GGA-PBEsol predicts that a neutral ruthenium-site vacancy (V_Ru) in Sr2RuCoO6 in C2/m (relative to the pure elements, supercell of 40 atoms) (remark: doubtful) has an energy of formation of 3.8 eV. HSE gives a neutral tin antisite on the rhodium site (Sn_Rh) in Sr2Rh3Sn in R-3m (relative to the pure elements, supercell of 24 atoms) (remark: doubtful: it includes the strain energy of another functional's geometry) an energy of formation of 0.0 eV. HSE gives a neutral interstitial hydrogen atom (H_i) in La6IrP2Se3 in P-1 (relative to the pure elements, supercell of 36 atoms) (remark: doubtful: it includes the strain energy of another functional's geometry) an energy of formation of -0.6 eV. LAK gives a neutral aluminum-site vacancy (V_Al) (site 6 of 6) in Al3NP2 in P3m1 (relative to the pure elements, supercell of 48 atoms) (remark: doubtful: it includes the strain energy of another functional's geometry) an energy of formation of 5.2 eV. MACE-MPA-0 (machine-learned potential) predicts that a neutral C interstitial in Ni6In2BiSb in P-6m2 (30-atom cell, from the pure elements) has an energy of formation of 0.7 eV. HSE predicts that a neutral native oxygen interstitial (O_i) in FrYO2 in P6_3/mmc (relative to the pure elements, supercell of 32 atoms) (remark: doubtful: it includes the strain energy of another functional's geometry) has an energy of formation of 2.7 eV. GGA-PBEsol gives a neutral yttrium-site vacancy (V_Y) (site 3 of 4) in Y6ScInN8 in P2/m (relative to the pure elements, supercell of 32 atoms) an energy of formation of 9.1 eV. r2SCAN+D3(BJ)-ATM gives a neutral interstitial hydrogen atom (H_i) in CaY2Ag6 in P6/mmm (relative to the pure elements, supercell of 27 atoms) an energy of formation of -0.2 eV. HSE gives a neutral lanthanum-site vacancy (V_La) (12-fold site) in La2Pt3Zn2 in P2_1/m (relative to the pure elements, supercell of 28 atoms) (remark: doubtful: it includes the strain energy of another functional's geometry) an energy of formation of 3.1 eV. r²SCAN gives a neutral germanium-site vacancy (V_Ge) (site 9 of 9) in Sn6Ge9Si in Cm (relative to the pure elements, supercell of 32 atoms) (remark: doubtful: a label or description may not fit the structure that was computed) an energy of formation of 1.9 eV. optB88-vdW predicts that a neutral ruthenium antisite on the platinum site (Ru_Pt) (site 3 of 3) in Ti2RuPt5 in Pbam (relative to the pure elements, supercell of 32 atoms) (remark: doubtful: it includes the strain energy of another functional's geometry) has an energy of formation of 0.6 eV. LDA gives a neutral interstitial oxygen atom (O_i) in Mg2Zn3S5 in I-4m2 (relative to the pure elements, supercell of 50 atoms) (remark: doubtful: it includes the strain energy of another functional's geometry) an energy of formation of -1.0 eV. SevenNet-l3i5 (machine-learned potential) predicts that a neutral tin-site vacancy (V_Sn) (site 1 of 2) in HfSn2PtS8 in P3m1 (relative to the pure elements, supercell of 36 atoms) (remark: doubtful: it includes the strain energy of another functional's geometry) has an energy of formation of 3.0 eV. SevenNet-l3i5 (machine-learned potential) gives a neutral vanadium antisite on the hafnium site in HfZrVS6 in R3 (relative to the pure elements, supercell of 36 atoms) (remark: doubtful: it includes the strain energy of another functional's geometry) an energy of formation of 2.4 eV. HSE gives a neutral potassium-site vacancy (V_K) in KLi6TaO6 in R-3m (relative to the pure elements, supercell of 56 atoms) (remark: doubtful: it includes the strain energy of another functional's geometry) an energy of formation of 3.9 eV. r²SCAN predicts that a neutral arsenic-site vacancy (V_As) (site 4 of 5) in GaAl7P3As5 in Pm (relative to the pure elements, supercell of 32 atoms) has an energy of formation of 4.5 eV. GGA-PBEsol gives a neutral Ar interstitial in AgTlSnF6 in P312 (27-atom cell, from the pure elements) an energy of formation of 0.3 eV. MACE-MPA-0 (machine-learned potential) gives a neutral tellurium-site vacancy (V_Te) (site 4 of 5) in Hg7ZnTe8 in Amm2 (relative to the pure elements, supercell of 32 atoms) an energy of formation of 1.3 eV. HSE06+D3(BJ) predicts that a neutral molybdenum antisite on the tantalum site (Mo_Ta) (site 1 of 2) in Ta2WMoS8 in P3m1 (relative to the pure elements, supercell of 48 atoms) (remark: doubtful: it includes the strain energy of another functional's geometry) has an energy of formation of 0.6 eV. GGA-PBEsol gives a neutral cesium-site vacancy (V_Cs) in Cs2NaCrF6 in Fm-3m (relative to the pure elements, supercell of 40 atoms) an energy of formation of 3.8 eV. GGA-PBEsol predicts that a neutral platinum-site vacancy (V_Pt) (next to 4 Au and 8 Pt) in Pt6AuGa in P4/mmm (relative to the pure elements, supercell of 32 atoms) has an energy of formation of 1.3 eV. r2SCAN+SOC gives a neutral germanium-site vacancy (V_Ge) in IrGeP in Pmn2_1 (relative to the pure elements, supercell of 24 atoms) (remark: doubtful: it includes the strain energy of another functional's geometry) an energy of formation of 2.7 eV. HSE predicts that a neutral iridium-site vacancy (V_Ir) in Mg4IrRh3 in R-3m (relative to the pure elements, supercell of 32 atoms) (remark: doubtful: it includes the strain energy of another functional's geometry) has an energy of formation of 0.9 eV. MACE-MPA-0 (machine-learned potential) gives a neutral iodine-site vacancy (V_I) (4-fold site) in monoclinic Cs2CdI4 in P2_1/m (relative to the pure elements, supercell of 28 atoms) an energy of formation of 2.1 eV.